DFT (r2SCAN) run on low quartz (silica), B–Mg complex (BSi–MgSi), charge 0, C1 symmetry, atom: the defect's B, with 3 O as neighbours finished: ωE (stiffest axis, all other atoms clamped) = 1158 cm^-1, single-atom vibrational frequency along the axis of intermediate stiffness with all other atoms frozen = 1095 cm^-1, Einstein-oscillator wavenumber ν̃_E for one atom vibrating along its axis of smallest force constant in an otherwise rigid lattice = 600 cm^-1
r2SCAN+rVV10//rev-vdW-DF2 run on CH₃CHO adsorbate on RuAl(100), Al-terminated (remark: the same calculation in rev-vdW-DF2 missed its lab check on binding energies) finished: harmonic Gibbs free energy of adsorption at 10 Pa and 200 °C = -0.27 eV, harmonic Gibbs free energy of adsorption at 10 Pa and 300 °C = 0.00 eV, harmonic Gibbs free energy of adsorption at 10 Pa and 400 °C = 0.26 eV
harmonic transition-state theory on RPBE//rev-vdW-DF2 run on C₆H₆* → cyclo[CCHCHCHCHCH]* + H* on the Cu(111) surface finished: 300 °C reverse rate constant per site at unit coverages, log10(k/s⁻¹) = 10.6, reactive sticking coefficient at 300 °C (log10) = -17.9
B3LYP-D4/C-PCM run on sixth transition state in the aqueous cleavage of the Si-O bond of SiF3-OPO(OH)2 (a cluster model of phosphosilicate glass) by HF2⁻, 3 further explicit waters, etchant at 1 mol/L, associative path; at this point: Si-O breaks finished: Si–O distance to the leaving group = 3.189 Å, abs(ν_imag) = 53 cm^-1
DFT (PBEsol) run on the Σ19 (532)[-111] symmetric tilt grain boundary in rock-salt TiN (remark: not checked against measurements) finished: EGB = 2.732 J/m²
DD-PBE0 on r2SCAN+rVV10 geometries run on a (100) superlattice of rutile TiO2 and GeO2, 2 and 1 cation planes in turn, stress-free, space group Pnnm (remark: not checked against measurements) finished: computed band gap Eg = 3.1 eV
DD-PBE0 run on interstitial O in amorphous Ga-Zn oxide (Ga:Zn = 5:1), at a site where it rests at charge 0 as a peroxide ion, with O bonded to Ga at 1.93 Å, Ga at 1.95 Å, and O bonded to Ga at 2.02 Å, Ga at 2.04 Å (remark: a learned potential made the glass; not checked against measurements, and a related check on crystals missed; a single hole may be bound too weakly; one site in one model; includes a lasting rearrangement of the glass) finished: charge-state transition level (0/-1) under the CBM = 2.07 eV, charge-state transition level (-1/-2) under the CBM = 2.61 eV, acceptor ionization energy (0/-1) = 2.56 eV, charge-state transition level (-1/-2) referenced to the VBM = 2.02 eV
HSE06 on r2SCAN geometries run on 4H-SiC:B (P63mc, [B] = 1.0×10²¹ cm⁻³, 2.08% of Si sites), periodic array of neutral dopants, site beside 4 C (hexagonal), at the undoped r2SCAN lattice, site symmetry 3m, no spin-orbit coupling (remark: not checked against measurements; another form is close in energy, and other methods may prefer it) finished: energy of the lowest split conduction-band-edge level in the doped crystal relative to the undoped edge = 0.078 eV, fraction of conduction-band-edge spectral weight in the lowest of the split levels = 91 %, E(2nd-lowest split CBM level, doped) − E_CBM(undoped) = 0.240 eV, fraction of conduction-band-edge spectral weight in the second lowest of the split levels = 8 %
r2SCAN on r2SCAN+rVV10 geometries run on borophosphosilicate glass with a 3:2:14 molar ratio of boron to phosphorus to silicon (model composition Si₂₈B₆P₄O₇₅), reaction B-O + HF → B-F + H-O of one molecule with one B-O bond, lowest found in a search over such bonds (remark: the same calculation in r2SCAN+rVV10 missed its lab check on reaction energies; the glass is a bond-switching model; the attacked bond doesn't fully break) finished: ΔrE relative to the infinitely separated molecule and glass, negative if exoergic = -1.00 eV
DFT (PBEsol) run on IrSi (iridium monosilicide) (No. 62), random substitution of silicon by iridium, 6.0 per 100 lattice sites, or 12% of the Si sites (remark: a cell changed shape, which a film might not allow) finished: ρ = 13.9 g/cm^3, volume change relative to the perfect crystal with the same number of lattice sites (uncertainty at least 0.5 percentage points) = 2.4 %
LAK on r2SCAN geometries run on amorphous In-Ga-Zn oxide (In:Ga:Zn = 3:2:1), In atom (bonded to 5 O; 3.19 Å from the defect) at interstitial H (charge -1; as H on metal; nearest metals In at 1.9 Å, In at 1.9 Å, Zn at 2.7 Å, In at 3.2 Å and In at 3.3 Å) (remark: such values missed their lab check, which had only other elements; a learned potential made the glass; usually not the lowest form at this charge) finished: indium-115 quadrupolar coupling C_Q = 172 MHz
TASK run on nitrided SiO2 on Si(001), Si dangling bond (backed by three Si, a model of the Pb1 centre) near the interface, 0.6 Å into the Si from interface 2 (remark: one site in one model; one charge is only metastable; the same calculation in HSE06 failed its lab check) finished: +1/0 trap level above the silicon valence band edge = -0.48 eV